Computed values

crystal  space group  case  functional  result
hafnium bismuth arsenide Hf$_6$Bi$_2$As  P$\bar{6}$2m  -  r²SCAN  density 13.28 g cm⁻³; mean nearest-neighbor separation 2.809 angstrom; a-axis length 7.667 angstrom; unit-cell parameter c 3.840 angstrom; mean Bi-site bond distance (CN = 9) 3.041 angstrom
uranium tin sulfide USnS  P4/nmm  -  PBEsol  density 10.08 g cm⁻³; mean nearest-neighbor separation 2.721 angstrom; a-axis length 3.924 angstrom; unit-cell parameter c 8.315 angstrom; mean Sn-site bond distance (CN = 4) 2.775 angstrom
K3NaCl8F4  I4/mmm  -  HSE06  density 2.154 g cm⁻³; mean nearest-neighbor separation 2.262 angstrom; a-axis length 7.386 angstrom; unit-cell parameter c 14.13 angstrom; mean Na-site bond distance (CN = 4) 2.428 angstrom
ordered Ta$_{1.5}$Nb$_{0.5}$Mo  I4/mmm  ordered, space group I4/mmm, 56% unlike pairs  r²SCAN  density 13.38 g cm⁻³; mean nearest-neighbor separation 2.794 angstrom; a-axis length 4.590 angstrom; unit-cell parameter c 19.50 angstrom